PBEsol+DMFT gives heazlewoodite-type trinickel diselenide a largest lasting moment of a d shell in the paramagnet of 0.090 μB, a largest instantaneous moment of a d shell of 1.022 μB and a mass enhancement of the quasiparticles of 1.547.